With RPBE, we obtain for the (010) facet of Ag2CdGeTe3Se (Cm) (remark: relaxed again to a volume 10% larger than its try's) a H adsorption energy (RPBE) of 0.50 eV.

Calculations on the (010) facet of Hg3TeS2 (Imm2) with RPBE (remark: relaxed again to a volume 10% larger than its try's) yield a H adsorption energy (RPBE) of 0.20 eV.